Simulation summary

crystal & symmetry & case & functional & remark & result \\
\hline
bare Co(0001) & - & reaction Ru(EtCp)2 → C14H17Ru* + H* (by C-H scission; Ru(EtCp)2 = bis(ethylcyclopentadienyl)ruthenium), 0.84 nm² cell, gas at 10 Pa & transition-state theory on r2SCAN+rVV10 & this method missed its lab check on sticking probabilities; a lower, reacted state exists; assumes that the H is carried off; crowded by its periodic images; the saddle may be that of another motion; with estimated vibrations & log10 of the net turnover frequency in s⁻¹ at 150 °C, neglecting competing reactions 4.1; log10 of the net turnover frequency in s⁻¹ at 250 °C, neglecting competing reactions 4.1; log10 of the net turnover frequency in s⁻¹ at 350 °C, neglecting competing reactions 3.8; log10 of the net turnover frequency in s⁻¹ at 450 °C, neglecting competing reactions 3.4 \\
α-quartz SiO2 & P3221 & interstitial Ir, in its lowest form at each charge & DD-r2SCAN & not checked against measurements & double donor level (+/2+) above Ev 4.08 eV; ∂(ε(+2/+1) − E_VBM)/∂P 70 meV/GPa; pressure coefficient of the depth of the (+2/+1) charge transition level below the conduction band edge 59 meV/GPa \\
hexafluorobutadiene adsorbed on β-Si3N4(0001) with 6.0 NH2 and 6.0 NH per nm² & - & coverage 0.67 per nm², intact & ωB97M-V//r2SCAN+rVV10 & not checked against measurements & E_slab+ads − E_slab − E_ads,free -0.43 eV \\
bare bixbyite In2O3(111) & - & ligand transfer O* + SiF4 → O-SiF3* + F*, which hands F to a top In atom (originally bonded to 5 O), 1.78 nm² cell & rev-vdW-DF2//r2SCAN+rVV10 & not checked against measurements & energy of adsorption before the reaction step (negative if bound) -0.86 eV \\